Computed values

Task: estimate the r2SCAN result for LaGe<sub>5</sub> (Immm).
Answer: ΔE<sub>f</sub> -0.27 eV atom⁻¹

Q: What does r2SCAN+rVV10 give for Zn<sub>2</sub>Sn<sub>2</sub>SbP<sub>3</sub> (Pmm2)?
A: The ΔE<sub>f</sub> is -0.18 eV atom⁻¹.

Q: What does r2SCAN give for lithium metaplumbate (C2/c)?
A: The ΔE<sub>f</sub> is -1.58 eV atom⁻¹.

Task: estimate the r2SCAN result for Li4Ga2Si2O9 (P1).
Answer: ΔE<sub>f</sub> -2.52 eV atom⁻¹